Calculated properties

RbMg3CdP3 [Pmm2]
functional: DFT-PBEsol
B0: 31 GPa

AsCu3 [Pm-3m]
functional: SevenNet-l3i5 (machine-learned potential)
B0: 118 GPa

MoGe2 [P6_222]
functional: hybrid DFT (HSE06)
B0: 189 GPa

Ba4Sr3MgGe4 [Pm]
functional: PET-OMat-S (machine-learned potential)
B0: 25 GPa

MoWB [P4/mbm]
functional: DFT (r2SCAN)
B0: 324 GPa

CaLaAgSe3 [P21/m]
functional: PET-MAD-S 1.6 (machine-learned potential)
B0: 47 GPa

Ti7AlN2 [Fm-3m]
functional: DFT (r2SCAN)
B0: 172 GPa

ordered Ba1.5Sr1.5PbSi0.5Ge1.5 [C2]
functional: DFT-PBEsol
B0: 34 GPa